Simulation summary

At the DFT-r2SCAN level, AlIn3N4 [P-43m] shows a G$_{H}$ of 68.66 GPa, a Young's modulus (Voigt–Reuss–Hill average) of 179.6 GPa, an energy of mixing ΔE$_{mix}$ (reference states: InN and AlN, both in space group F$\bar{4}$3m) of 37.43 meV per atom, a Poisson's ratio (Hill) of 0.308, an empirically estimated Vickers hardness of 10.37 GPa and a polycrystalline longitudinal elastic wave velocity v$_{l}$ of 6.277 km/s. According to MACE-MPA-0 (machine-learned potential), TiMg$_{2}$GeO$_{6}$ [R3] has a G$_{H}$ of 82.33 GPa, a Young's modulus (Voigt–Reuss–Hill average) of 210.4 GPa, a frequency of the highest optical mode at Γ in the computed cell of 684.2 cm^-1, an energy of mixing ΔE$_{mix}$ (reference states: MgGeO$_{3}$ and MgTiO$_{3}$, both in space group R$\bar{3}$) of 27.67 meV per atom, a Poisson's ratio (Hill) of 0.278 and a polycrystalline longitudinal elastic wave velocity v$_{l}$ of 7.932 km/s. According to SevenNet-l3i5 (machine-learned potential), titanium cobalt nickel silicide (Ti$_{2}$Co$_{2}$NiSi$_{4}$) [P3m1] has a G$_{H}$ of 32.65 GPa, a Young's modulus (Voigt–Reuss–Hill average) of 91.11 GPa, an elastic modulus C$_{11}$ of 199.2 GPa, an elastic modulus C$_{12}$ of 141.8 GPa, an elastic modulus C$_{13}$ of 124.3 GPa and an elastic modulus C$_{33}$ of 153.1 GPa. According to DFT-PBEsol, rubidium silver antimonide (Rb$_{2}$AgSb) [Cmcm] has a G$_{H}$ of 7.76 GPa, a Young's modulus (Voigt–Reuss–Hill average) of 20.24 GPa and a Poisson's ratio (Hill) of 0.304. At the DFT-PBEsol level, yttrium scandium indium nitride (YSc$_{2}$In$_{2}$N$_{5}$) [I4mm] shows a G$_{H}$ of 114.9 GPa, a Young's modulus (Voigt–Reuss–Hill average) of 285.1 GPa, an elastic modulus C$_{11}$ of 354.1 GPa and an elastic modulus C$_{12}$ of 77.00 GPa. According to PET-MAD-S 1.6 (machine-learned potential), Hf5SnC6 [P-62m] has a G$_{H}$ of 100.4 GPa, a Young's modulus (Voigt–Reuss–Hill average) of 251.4 GPa, a frequency of the highest optical mode at Γ in the computed cell of 637.6 cm^-1, a Poisson's ratio (Hill) of 0.253, a polycrystalline longitudinal elastic wave velocity v$_{l}$ of 5.503 km/s and a v$_{t}$ (polycrystal) of 3.166 km/s. At the DFT-PBE level, ScBSO$_{2}$ [Cc] shows a G$_{H}$ of 46.29 GPa, a Young's modulus (Voigt–Reuss–Hill average) of 122.1 GPa, a frequency of the highest optical mode at Γ in the computed cell of 1232 cm^-1, a Poisson's ratio (Hill) of 0.319, a polycrystalline longitudinal elastic wave velocity v$_{l}$ of 7.447 km/s and a v$_{t}$ (polycrystal) of 3.841 km/s. At the PET-OMat-S (machine-learned potential) level, tungsten chromium molybdenum nitride (W$_{3}$Cr$_{2}$MoN$_{6}$) [R3] shows a G$_{H}$ of 220.9 GPa, a Young's modulus (Voigt–Reuss–Hill average) of 547.5 GPa, an elastic modulus C$_{11}$ of 553.3 GPa, an elastic modulus C$_{12}$ of 211.6 GPa, an elastic modulus C$_{13}$ of 217.2 GPa and an elastic modulus C$_{33}$ of 791.5 GPa. At the SevenNet-l3i5 (machine-learned potential) level, the Mn-Fe-Pd-Ni compound MnFe$_{2}$Pd$_{2}$Ni$_{7}$ [Pm] shows a G$_{H}$ of 60.14 GPa, a Young's modulus (Voigt–Reuss–Hill average) of 161.5 GPa and a Poisson's ratio (Hill) of 0.343. According to PET-OMat-S (machine-learned potential), SnZnAsP [Cc] has a G$_{H}$ of 33.35 GPa, a Young's modulus (Voigt–Reuss–Hill average) of 83.87 GPa, a Poisson's ratio (Hill) of 0.258, a polycrystalline longitudinal elastic wave velocity v$_{l}$ of 4.578 km/s, a v$_{t}$ (polycrystal) of 2.616 km/s and an elastic Debye temperature θ$_{D}$ of 297.2 K. According to DFT (LDA), In$_{2}$SeS [P$\bar{3}$m1] has a G$_{H}$ of 16.84 GPa, a Young's modulus (Voigt–Reuss–Hill average) of 43.18 GPa, an elastic modulus C$_{11}$ of 73.27 GPa, an elastic modulus C$_{12}$ of 25.50 GPa and an elastic modulus C$_{13}$ of 16.52 GPa. At the PET-OMat-S (machine-learned potential) level, Al$_{5}$AsSb$_{4}$ [R3m] shows a G$_{H}$ of 29.22 GPa, a Young's modulus (Voigt–Reuss–Hill average) of 73.66 GPa, an elastic modulus C$_{11}$ of 94.52 GPa, an elastic modulus C$_{12}$ of 31.81 GPa, an elastic modulus C$_{13}$ of 26.02 GPa and an elastic modulus C$_{33}$ of 104.5 GPa. At the PET-OMat-S (machine-learned potential) level, the Ba-Zn-Ga compound BaZn$_{2}$Ga$_{2}$ [P4/nmm] shows a G$_{H}$ of 25.04 GPa, a Young's modulus (Voigt–Reuss–Hill average) of 62.88 GPa, an elastic modulus C$_{11}$ of 78.83 GPa, an elastic modulus C$_{12}$ of 16.96 GPa, an elastic modulus C$_{13}$ of 31.36 GPa and an elastic modulus C$_{33}$ of 69.29 GPa. According to PET-OMat-S (machine-learned potential), Hf2NiPtGe2 [P-4m2] has a G$_{H}$ of 68.71 GPa, a Young's modulus (Voigt–Reuss–Hill average) of 177.6 GPa, an elastic modulus C$_{11}$ of 231.2 GPa, an elastic modulus C$_{12}$ of 84.15 GPa, an elastic modulus C$_{13}$ of 106.6 GPa and an elastic modulus C$_{33}$ of 228.8 GPa. According to MACE-MPA-0 (machine-learned potential), MnFe5 [P2/m] has a G$_{H}$ of 83.86 GPa, a Young's modulus (Voigt–Reuss–Hill average) of 210.7 GPa, a Poisson's ratio (Hill) of 0.256, a polycrystalline longitudinal elastic wave velocity v$_{l}$ of 5.659 km/s, a v$_{t}$ (polycrystal) of 3.241 km/s and an elastic Debye temperature θ$_{D}$ of 473.8 K. According to DFT-PBEsol, tin fluoride (SnF$_{2}$) [Fm$\bar{3}$m] has a G$_{H}$ of 22.31 GPa, a Young's modulus (Voigt–Reuss–Hill average) of 61.21 GPa, an elastic modulus C$_{11}$ of 115.3 GPa, an elastic modulus C$_{12}$ of 61.89 GPa, an elastic modulus C$_{44}$ of 19.77 GPa and a frequency of the highest optical mode at Γ in the computed cell of 318.5 cm^-1. Experimentally, SnF2 (monoclinic, C2/c) has a shear modulus of 12.06 GPa (single crystal, 293 K, Hill average of single-crystal constants, ultrasonic pulse). According to PET-OMat-S (machine-learned potential), zirconium cobalt bismuth antimonide (Zr$_{4}$Co$_{4}$BiSb$_{3}$) [P$\bar{4}$3m] has a G$_{H}$ of 77.81 GPa, a Young's modulus (Voigt–Reuss–Hill average) of 191.0 GPa, a frequency of the highest optical mode at Γ in the computed cell of 247.2 cm^-1, an energy of mixing ΔE$_{mix}$ (reference states: ZrCoBi and ZrCoSb, both in space group F$\bar{4}$3m) of 3.977 meV per atom, a Poisson's ratio (Hill) of 0.227 and a polycrystalline longitudinal elastic wave velocity v$_{l}$ of 5.100 km/s. At the DFT-PBEsol level, molybdenum tungsten oxide (MoW$_{2}$O$_{9}$) [Cmmm] shows a G$_{H}$ of 113.8 GPa, a Young's modulus (Voigt–Reuss–Hill average) of 282.2 GPa and a frequency of the highest optical mode at Γ in the computed cell of 960.4 cm^-1. At the MACE-MPA-0 (machine-learned potential) level, cadmium zirconium oxide (CdZrO$_{3}$) [R3c] shows a G$_{H}$ of 59.26 GPa, a Young's modulus (Voigt–Reuss–Hill average) of 158.2 GPa, an elastic modulus C$_{11}$ of 267.1 GPa, an elastic modulus C$_{12}$ of 142.0 GPa, an elastic modulus C$_{13}$ of 115.9 GPa and an elastic modulus C$_{33}$ of 187.5 GPa. According to MACE-MPA-0 (machine-learned potential), the Ni-Cu-Ag compound Ni$_{2}$CuAg$_{3}$ [Amm2] has a G$_{H}$ of 39.89 GPa, a Young's modulus (Voigt–Reuss–Hill average) of 106.5 GPa, a frequency of the highest optical mode at Γ in the computed cell of 196.4 cm^-1, an energy of mixing ΔE$_{mix}$ (reference states: NiCu$_{2}$ and NiAg$_{2}$, both in space group I4/mmm) of 40.23 meV per atom, a Poisson's ratio (Hill) of 0.335 and a polycrystalline longitudinal elastic wave velocity v$_{l}$ of 4.112 km/s. At the SevenNet-0 (machine-learned potential) level, WCuSrBaO$_{6}$ [I$\bar{4}$] shows a G$_{H}$ of 41.99 GPa, a Young's modulus (Voigt–Reuss–Hill average) of 112.0 GPa, a frequency of the highest optical mode at Γ in the computed cell of 763.0 cm^-1, a Poisson's ratio (Hill) of 0.334, a polycrystalline longitudinal elastic wave velocity v$_{l}$ of 4.923 km/s and a v$_{t}$ (polycrystal) of 2.458 km/s. According to MACE-MPA-0 (machine-learned potential), the Li-Cd compound Li$_{3}$Cd [Pm$\bar{3}$m] has a G$_{H}$ of 10.45 GPa, a Young's modulus (Voigt–Reuss–Hill average) of 27.17 GPa and a Poisson's ratio (Hill) of 0.300. According to PET-OMAD-S (machine-learned potential), Zn$_{2}$HgCd$_{2}$Se$_{3}$S$_{2}$ [Cm] has a G$_{H}$ of 20.47 GPa, a Young's modulus (Voigt–Reuss–Hill average) of 55.04 GPa, a frequency of the highest optical mode at Γ in the computed cell of 302.3 cm^-1 and an energy of mixing ΔE$_{mix}$ (reference states: Cd$_{2}$HgZn$_{2}$S$_{5}$ and Cd$_{2}$HgZn$_{2}$Se$_{5}$, both in space group Cm) of -2.069 meV per atom. At the MACE-MPA-0 (machine-learned potential) level, hafnium zirconium oxide (HfZr$_{4}$O$_{10}$) [I4/m] shows a G$_{H}$ of 85.74 GPa, a Young's modulus (Voigt–Reuss–Hill average) of 229.2 GPa, an elastic modulus C$_{11}$ of 458.9 GPa, an elastic modulus C$_{12}$ of 152.5 GPa, an elastic modulus C$_{13}$ of 89.96 GPa and an elastic modulus C$_{33}$ of 523.0 GPa. At the SevenNet-l3i5 (machine-learned potential) level, Fe2TeS3 [Pm] shows a G$_{H}$ of 53.25 GPa, a Young's modulus (Voigt–Reuss–Hill average) of 138.4 GPa, a frequency of the highest optical mode at Γ in the computed cell of 417.4 cm^-1, an energy of mixing ΔE$_{mix}$ (reference states: FeTe$_{2}$ and FeS$_{2}$, both in space group Pnnm) of 92.76 meV per atom, a Poisson's ratio (Hill) of 0.299 and a polycrystalline longitudinal elastic wave velocity v$_{l}$ of 5.570 km/s. At the GFN1-xTB (tight binding) level, SnSi$_{3}$Ge$_{4}$ [P$\bar{4}$3m] shows a G$_{H}$ of 32.16 GPa, a Young's modulus (Voigt–Reuss–Hill average) of 84.38 GPa, an energy of mixing ΔE$_{mix}$ (reference states: SiGe and SnGe, both in space group F$\bar{4}$3m) of -25.60 meV per atom, a Poisson's ratio (Hill) of 0.312, an empirically estimated Vickers hardness of 4.856 GPa and a polycrystalline longitudinal elastic wave velocity v$_{l}$ of 5.258 km/s. According to PET-OMat-S (machine-learned potential), BaCoNiAs2 [I-4m2] has a G$_{H}$ of 27.46 GPa, a Young's modulus (Voigt–Reuss–Hill average) of 72.06 GPa, an elastic modulus C$_{11}$ of 119.4 GPa, an elastic modulus C$_{12}$ of 27.25 GPa, an elastic modulus C$_{13}$ of 52.12 GPa and an elastic modulus C$_{33}$ of 76.28 GPa. At the SevenNet-l3i5 (machine-learned potential) level, indium aluminum oxide (InAlO$_{3}$) [R3c] shows a G$_{H}$ of 91.94 GPa, a Young's modulus (Voigt–Reuss–Hill average) of 233.1 GPa, an elastic modulus C$_{11}$ of 346.6 GPa, an elastic modulus C$_{12}$ of 144.8 GPa, an elastic modulus C$_{13}$ of 82.44 GPa and an elastic modulus C$_{33}$ of 238.7 GPa. According to PET-OMat-S+D3(BJ) (machine-learned potential), HfSeS [Cm] has a G$_{H}$ of 28.11 GPa, a Young's modulus (Voigt–Reuss–Hill average) of 68.19 GPa, an energy of mixing ΔE$_{mix}$ (reference states: HfSe$_{2}$ and HfS$_{2}$, both in space group P$\bar{3}$m1) of 3.143 meV per atom and a Poisson's ratio (Hill) of 0.213. At the EAM (force field) level, the Ta-W-Ag compound TaW$_{3}$Ag [Cm] shows a G$_{H}$ of 96.68 GPa, a Young's modulus (Voigt–Reuss–Hill average) of 253.7 GPa, a Poisson's ratio (Hill) of 0.312, a polycrystalline longitudinal elastic wave velocity v$_{l}$ of 4.634 km/s, a v$_{t}$ (polycrystal) of 2.423 km/s and an elastic Debye temperature θ$_{D}$ of 314.2 K. According to PET-OMat-S (machine-learned potential), tantalum niobium silicide (TaNb$_{2}$Si$_{6}$) [C222] has a G$_{H}$ of 126.2 GPa, a Young's modulus (Voigt–Reuss–Hill average) of 305.4 GPa, a frequency of the highest optical mode at Γ in the computed cell of 390.7 cm^-1 and an energy of mixing ΔE$_{mix}$ (reference states: TaSi$_{2}$ and NbSi$_{2}$, both in space group P6222) of -2.440 meV per atom. According to MACE-MPA-0 (machine-learned potential), LiNa2AgO2 [C2/c] has a G$_{H}$ of 10.31 GPa, a Young's modulus (Voigt–Reuss–Hill average) of 28.61 GPa, a frequency of the highest optical mode at Γ in the computed cell of 512.0 cm^-1, a Poisson's ratio (Hill) of 0.388, a polycrystalline longitudinal elastic wave velocity v$_{l}$ of 4.022 km/s and a v$_{t}$ (polycrystal) of 1.724 km/s.